DFT results

K<sub>2</sub>Be(SO<sub>4</sub>)<sub>2</sub>·2H<sub>2</sub>O in P2<sub>1</sub>/c; r2SCAN meta-GGA; 46 component of the elastic stiffness tensor in Voigt notation: 1.8 GPa
strontium aluminum germanide Sr<sub>2</sub>Al<sub>2</sub>Ge<sub>3</sub> in C2/m; r2SCAN meta-GGA; Sr 4d partial density of states at the Fermi level per eV per Sr atom: 0.22; Al 3p partial density of states at the Fermi level per eV per Al atom: 0.082; Ge 4s partial density of states at the Fermi level per eV per Ge atom: 0.009; Ge 4p partial density of states at the Fermi level per eV per Ge atom: 0.54
NdTe2Se in Cmcm; r²SCAN+rVV10; reflectivity at 450 nm: 39 %; reflectivity at 550 nm: 55 %; reflectivity at 633 nm: 68 %; reflectivity at 650 nm: 68 %
BaTbAgS3 in C2/m; r²SCAN+rVV10; b-axis electron effective mass: 0.33 m₀; c-axis electron effective mass: 0.38 m₀; effective electron mass along a*: 1.0 m₀
RbSn in I41/acd; HSE06 hybrid DFT; calculated smallest valence-to-conduction band separation at the same k-point: 1.32 eV; calculated band gap with SOC: 1.23 eV; calculated direct band gap with SOC: 1.30 eV
intermetallic PrRhSn in P-62m; r2SCAN meta-GGA; reflectance trough wavelength: 440 nm; reflectance at the dip minimum: 45 %
intermetallic Cu<sub>4</sub>Ag<sub>3</sub> in C2/m; r2SCAN meta-GGA; shortest Cu–Cu bond length: 2.46 Å; distance between the nearest copper and silver atoms: 2.69 Å
calcium tin nitride Ca<sub>7</sub>Sn<sub>3</sub>N<sub>2</sub> in Cmmm; r2SCAN meta-GGA; Fermi-level density of states g(E<sub>F</sub>) in the presence of SOC: 0.08 per eV per atom